First-principles data

Si(100)-(2×1), with one Cl on each dimer atom, etch step (*Ge)SiCl3 + Cl(g) → *Ge• + SiCl4(g) (Cl• breaking the last Si-Ge back bond, from the Si side; once the site has reacted with 2 Cl2; Ge in place of three of the site's Si neighbours), 1.18 nm² cell by r²SCAN+rVV10 (remark: not checked against measurements; includes the strain of a crowded layer; without the halogen atom's spin-orbit coupling) -> binding energy of the reactant on the surface before reaction (negative if bound) -0.39 eV